Ru₂Sr₂CP₂ (C2/m) by GGA-PBEsol -> mean density of states in a window of roughly ±0.2 eV centred on EF 0.498 states/eV per atom
Au₂MgSiS₄ (I4̄2m) by r²SCAN -> lowest zone-centre optic mode frequency (negative when imaginary) -54.68 cm-1
CaCu3O4 (Pm-3n) by GGA-PBEsol -> mean density of states in a window of roughly ±0.4 eV centred on EF 0.400 states/eV per atom
CoPt7 (Fm-3m) by HSE (remark: doubtful) -> lowest zone-centre optic mode frequency (negative when imaginary) 80.61 cm-1
Pd₃Co₅ (R3m), under an applied pressure of 10 GPa by r2SCAN+rVV10 -> magnetic moment per atom 1.3 μ_B/atom
Cr₂V₂C₃ (C2/m), +0.5% biaxial strain parallel to (001) by r²SCAN -> volume per atom 10 Å³/atom
MnHgTe₂ (P3m1) by PET-OMat-S (machine-learned potential) (remark: not the ground state; without LO-TO splitting) -> maximum zone-center phonon frequency (no LO-TO splitting) 170 cm-1
Sb (P6₃/mmc) by GGA-PBEsol -> mean density of states in a window of roughly ±0.2 eV centred on EF 0.665 states/eV per atom, Fermi-surface average of vF 11.21 10⁵ m/s